DFT results

We ran MS-B86bl on the Zr3Fe(110) surface [P4/mmm] (9.0 Å film) (remark: doubtful) and found that its WF is 3.71 eV.

We ran vdW-DF2 on the Ba4ZnO(100) surface [Cmcm] (10.2 Å film) and found that its WF is 0.80 eV.

We ran r²SCAN+rVV10 on the (11-20) surface of NiCuSn2 [P-3m1] (8.0 Å film) and found that its WF is 4.68 eV.

We ran DFT-HSE06 on the Nb2VC2(001) surface [C2/m] (5.5 Å film) and found that its WF is 3.10 eV.

When a (10-10)-oriented slab of RhIn2 (about 13 Å thick, with Mg for the outermost In) is calculated with v2-sregTM, the WF is 3.75 eV.

We ran optB88-vdW on the CaZn4Al2(101) surface [I4/mmm] (8.2 Å film) and found that its WF is 4.53 eV.

When the SrIrBN(100) surface [P4/nmm] (5.6 Å film) is calculated with HSE12, the WF is 3.71 eV.

We ran BEEF-vdW on the Pd7SnP2(110) surface [Fmmm] (4.0 Å film) and found that its WF is 4.86 eV.

When the Ti3Mo2Al(101) surface [P4/mmm] (12.1 Å film) is calculated with SCAN+rVV10, the WF is 3.59 eV.

When the (110) surface of Sc5Ag4In [P4/mmm] (4.8 Å film) is calculated with DFT-HSE06, the WF is 3.69 eV.

We ran DFT-PBEsol on the (001) surface of CoTi2S4 [C2/m] (10.2 Å film) and found that its WF is 4.99 eV.

We ran TM on the (100) surface of V5Pd7 [C2/m] (12.2 Å film) and found that its WF is 4.49 eV.